monoclinic O2Zr, O-site Se (Se_O), charge +2, on the O site with 3 Zr at 2.05 to 2.16 Å, atom: Zr with 6 O at 2.02 to 2.18 Å and 1 Se at 2.96 Å, 2.3 Å from the defect
functional: r2SCAN ΔSCF
remark: such values missed their lab check, which had only other elements
Zr 3d core-level shift relative to the perfect crystal: 0.51 eV
initial-state component of the zirconium 3d XPS chemical shift, referenced to the defect-free host: 0.58 eV
final-state contribution to the Zr 3d core-level shift relative to the perfect crystal: -0.07 eV

monoclinic HfO2 (P21/c), Sr on Hf's site next to Zr on Hf's site, charge -2, atom: Zr with 7 O at 1.94 to 2.29 Å, part of the defect
functional: HSE06 ΔSCF on r2SCAN geometries
remark: such values missed their lab check, which had only other elements
ΔEB(Zr 3d) relative to Zr_Hf (q = 0): -0.65 eV